PBEsol run on L12 CrPt3, Pd(Cr), 12.5% Pd finished: density of states within about 0.4 eV of the Fermi level = 1.129 states/eV per atom, spin polarisation near the Fermi level = 49.76 %, net spin moment of the cell = 16.91 μB, largest spin moment on one atom = 2.696 μB
vdW-DF3-opt2 run on orthorhombic LaNi3Zn2 (space group Cmcm) finished: theoretical band gap = 0.0 eV
PBEsol run on tetragonal BeCu2SiTe4 (space group I-42m) finished: bulk modulus = 62 GPa
PBEsol run on Sb4SiSe2S6 (space group R3m) finished: hole mass (harmonic mean over directions) = 0.637 m_e, shear modulus (Hill average) = 6.42 GPa, Young's modulus (Hill average) = 18.25 GPa, highest zone-centre vibration of the computed cell = 470.5 cm⁻¹, median energy of the optical transitions = 3.373 eV, energy of mixing from Sb4SiSe8 and Sb4SiS8 in the F-43m structure = 2.836 meV/atom
MACE-MPA-0 (machine-learned potential) run on hexagonal RbY2TlS4 (space group P-6m2) finished: elastic constant C44 = 19.41 GPa, Poisson's ratio (Hill average) = 0.262, longitudinal speed of sound in a polycrystal = 3.993 km/s, transverse speed of sound in a polycrystal = 2.266 km/s, elastic Debye temperature = 249.1 K
PBEsol run on orthorhombic LaPtGa2 (space group Cmcm) finished: theoretical band gap = 0.0 eV
GW (G0W0@r2SCAN) run on low-cristobalite BeF2, (001) slab, 5.0 Å film (remark: doubtful) finished: theoretical smallest direct gap = 12.84 eV
vdW-DF2 run on monoclinic La6SbBi2As3 (space group C2) (remark: doubtful: it includes the strain energy of another functional's geometry) finished: energy of formation = -1.3 eV/atom
r2SCAN+D4 run on Cs2ZnSi (space group Cmcm), neutral Cu interstitial, 32-atom cell, from the pure elements finished: defect formation energy = 1.6 eV
MACE-MPA-0 (machine-learned potential) run on orthorhombic FeGaGe (space group Fddd), Si(Ge), 1 in 12 finished: substitution energy = -0.3 eV
MACE-MPA-0 (machine-learned potential) run on tetragonal RbMnCl2Br (space group I4/mcm), neutral Br(Mn), 40-atom cell, from the pure elements finished: defect formation energy = 2.4 eV
r2SCAN+D3(BJ) run on orthorhombic WVS3Se (space group Imm2) finished: density of states within about 0.4 eV of the Fermi level = 0.135 states/eV per atom, spin polarisation near the Fermi level = -54.20 %, largest spin moment on one atom = 1.014 μB
r²SCAN run on Ca2Pt3PdAl4 (space group P-4m2), neutral Pt vacancy (5-fold site), 30-atom cell finished: mean outward shift of the defect site's first shell of neighbours = 0.023 Å, largest shift of a host atom = 0.083 Å
PBEsol run on triclinic Mg2Cd2AsSe2I (space group P1) finished: energy of mixing from Cd4AsSe2I and Mg4AsSe2I in the I-4 structure = -4.665 meV/atom, hole mass (harmonic mean over directions) = 0.389 m_e
PET-OMat-S (machine-learned potential) run on tetragonal CdHg4SSe4 (space group I-4m2) (remark: without LO-TO splitting) finished: top optical phonon = 213 cm-1
MACE-MPA-0 (machine-learned potential) run on orthorhombic MgAuAg3 (space group Cmcm) finished: bulk modulus = 82 GPa